Q: What does DFT (PBEsol) give for TaSn2 in Fddd?
A: The calculated band gap is 0.0 eV.

Q: What does hybrid DFT (HSE06) give for Cs8N22O2 in Pc, monoclinic?
A: The calculated band gap is 4.3 eV.

Task: estimate the DFT (r2SCAN) result for TiV4W8Hg2 in P21/m (remark: the magnetic order is undecided).
Answer: magnetic moment 0.0 μB per atom

Task: estimate the DFT (r2SCAN) result for the (10-10) surface of PrPtSn in P-62m.
Answer: surface energy 1.2 J/m²

Task: estimate the DFT (r2SCAN) result for K3Ba70B24O72P23 in C2/m, monoclinic.
Answer: density 4.54 g/cm³, energy above competing phases 18 meV/atom and cohesive energy 5.47 eV/atom

Q: What does DFT (r2SCAN) give for Pt4Hf in P4/m, tetragonal?
A: The volume is 16 Å³ per atom.

Task: estimate the DFT (r2SCAN) result for Ba10Rb2Si4O19 in P4/m, tetragonal.
Answer: density 5.37 g/cm³ and cohesive energy 5.69 eV/atom

Q: What does DFT (r2SCAN) give for TaZr2HfRa4O12 in P4/mmm, tetragonal?
A: The bulk modulus is 168 GPa.